Calculated properties

crystal, symmetry, system, functional, remark, result
"SiH2Cl2 adsorbed on the Si-precovered (13.7 nm⁻²), Co/Si-terminated (100) surface of CoSi", -, 1.17 nm² cell, RPBE//rev-vdW-DF2, the same calculation in rev-vdW-DF2 missed its lab check on clean surfaces, "surface binding energy of the adsorbate, E_b (negative if bound) 0.21 eV"
clean GaN(10-10) but for one Mg atom in the closest like top site not directly bonded to the site, -, "reaction CH3* + H* → CH4(g) (recombinative desorption) at two bonded surface atoms (Ga-CH3 and N-H), 1.32 nm² cell", HSE06-D3(BJ)//r2SCAN+rVV10, r2SCAN+rVV10 missed its lab check on barriers, "activation energy 2.32 eV; energy barrier of the reverse surface reaction, from adsorbed products 1.04 eV"
polar orthorhombic hafnia, #29, "W on the Hf site, net spin 1 μB at charge -3 and 0 μB at charge -4", HSE06, -, (−3/−4) CTL above the VBM 5.44 eV; (−3/−4) CTL below the CBM 0.65 eV
Cl_O in amorphous In-Ga oxide (In:Ga = 2:1), -, "at an O site originally bonded to Ga at 1.86 Å, Ga at 1.94 Å, In at 2.26 Å", HSE06 (relaxed in HSE06), a learned potential made the glass; not checked against measurements; one site in one model; includes a lasting rearrangement of the glass, "Fermi level, counted upwards from the conduction band minimum, at which the ion takes two electrons and parts into a neutral O vacancy and a distant ion (charge +1) 1.17 eV"
interstitial H near the interface of Si4O5N2 on Si(001), -, "4.3 Å into the amorphous Si4O5N2 from interface 1, bonded to 1 N at charge +1, bonded to 1 Si at charge -1", HSE06, one site in one model; one charge is only metastable; its depth differs with its charge; this method missed its lab check, "Fermi energy relative to the Si VBM at which charge states +1 and 0 are equally stable 1.74 eV; energy from the +1/0 defect level up to the conduction band minimum of silicon -0.62 eV; E(+1/0) − E_V, with E_V of amorphous Si4O5N2 4.10 eV; depth of the (+1/0) defect level below the conduction band edge of amorphous Si4O5N2 1.90 eV"
bare wurtzite ZnO(10-10), -, "surface Zn atom (bonded to 3 O, and to O of the adsorbate; level with the adsorbate-free surface's top heavy atom) beside reacted acetic acid (split into C2H3O2 (on Zn) and H (on O)), coverage 0.75 per nm²", HSE06 ΔSCF on r2SCAN+rVV10 geometries, "its calibration, in a metal, may not carry over; other products may be lower", "Zn 2p3/2 core ionization energy (relative to the vacuum level of the surface with no adsorbate, calibrated using one experimental peak) 1026.77 eV"
*CH2NC → *CHNC + *H on the Al/Ru-terminated RuAl(110) facet, -, -, harmonic transition-state theory on optB88-vdW//rev-vdW-DF2, "the same calculation in rev-vdW-DF2 missed its lab check on barriers; the barrier may be far too high, as the path may not begin at the reactant's lowest pose", "log10 of the forward rate constant in s⁻¹ at 200 °C 7.1; log10 of the forward rate constant in s⁻¹ at 300 °C 8.0; log10 of the forward rate constant in s⁻¹ at 400 °C 8.6; log10 of the reverse rate constant in s⁻¹ at 300 °C, per site at unit coverages 7.2"
titanium carbide (TiC), #225, "Bi diffusion via vacancies, on Ti's site, paired with a vacancy of Ti", RPBE on r2SCAN geometries, not checked against measurements; a lower path may be missing; activation energies built on it missed their lab check, activation energy for migration in three dimensions 5.47 eV; energy of the highest solute–vacancy exchange transition state above the lowest-energy solute–vacancy pair 5.47 eV
barium fluoride (BaF2), #225, "fluorite-type structure, in shear on (001) along [100], other stresses relaxed", r²SCAN, on a k-mesh that may miss the band edges; past the first instability in r2SCAN, computed band gap at 31.5% shear strain 6.89 eV; computed band gap at 35% shear strain 6.81 eV; computed band gap at 38.5% shear strain 6.74 eV; computed band gap at 42% shear strain 6.60 eV; computed band gap at 45.5% shear strain 6.44 eV
Mn substituting for Al at the Σ3 (112)[1-10] symmetric tilt grain boundary in L12 Al3Sc, -, 1.22 solute atoms per nm², r2SCAN + Landauer transport, this method missed its lab check on pure metals' clean boundaries; what a magnetic solute adds depends strongly on the functional; may not be converged, specific resistance for spin-up electrons 3.79 fΩ m²; spin-down resistance-area product 3.82 fΩ m²
α-cristobalite SiO2(101) with a single-silanol density of 4.9 nm⁻², -, "band of the C-C stretch of CH2 bonded to two C (mixed with the bend of CH bonded to two C and Ir; rock of CH2 bonded to two C; the 3rd highest in wavenumber of 4 such; one mode per cell) at the reacting site after the step O-H* + Ir(EtCp)(cod) → O-Ir(cod)* + EtCpH (cod = 1,5-cyclooctadiene), 1.6 nm² cell", rev-vdW-DF2, the product may have lower forms, ⟨d⟩ of the stretching bonds 1.531 Å
tantalum nitride (TaN), #187, Ge hopping between interstitial positions, r²SCAN, -, Bader atomic charge of germanium in the transition-state configuration -0.13 e; local magnetic moment on Ge in the transition state 0 Bohr magnetons; relaxation volume ΔV_rel at the transition state 21.1 Å^3; nearest germanium-nitrogen distance at the transition state 1.73 Å; nearest germanium-tantalum distance at the transition state 2.22 Å
an O vacancy near the interface of amorphous SiO2 on β-Ga2O3(010), -, "0.4 Å into the amorphous SiO2 from interface 1, at a site bonded to 2 Ga + 1 Si", HSE06, one site in one model; a metastable level; not converged with the cell's size; this method missed its lab check; includes rebonding, "vertical level above valence band of β-Ga2O3 (charge +1 to +2) 1.38 eV; reorganization energy in the final charge state, q = +1 → +2 2.37 eV; configuration-coordinate difference ΔQ between the +2 and +1 charge states 6.4 amu^½ Å"
diamond cubic silicon, #227, "complex of Ga on a lattice site and S on a lattice site, charge 0, spin 1/2, about C3v symmetry, nucleus: Si with 4 Si at 2.35 to 2.37 Å, 3.78 Å from the atom with the most spin, mean of 6 alike", HSE06, probably depends on the cell's size; the isotropic part lacks core polarization, ²⁹Si Fermi contact term -17.5 MHz; anisotropic part b of the silicon-29 hyperfine interaction (where A∥ = a + 2b) -0.89 MHz
bixbyite-structure In2O3(111) fluorinated to 3.4 F per nm², -, "ligand transfer F* + Zn(CH3)2 → CH3* + ZnF(CH3), which hands CH3 to a top In atom (originally bonded to 3 O and 3 F), 1.78 nm² cell", transition-state theory on ωB97M-V//r2SCAN+rVV10, r2SCAN+rVV10 missed its lab check on barriers; a higher saddle may lie on the way; the barrier may be largely the molecule's release from another site; the products lie above the transition state; the reagent may bind far more strongly at the surface's O, "log10 k_ads→TS (s⁻¹) at 150 °C, adsorbed state as reactant -0.4; log10 k_ads→TS (s⁻¹) at 250 °C, adsorbed state as reactant 2.1; log10 k_ads→TS (s⁻¹) at 350 °C, adsorbed state as reactant 3.8"
bare NiAl(110), -, "ordered monolayer of the sulfonic acid C12H26O3S (R-SO3H → RSO3* + ½ H2, R = dodecyl), 3.46 molecules per nm², 2 per cell", rev-vdW-DF2, this kind of calculation missed its lab check, "z_max(molecules) − z_max(uncoated surface), excluding H atoms 13.0 Å"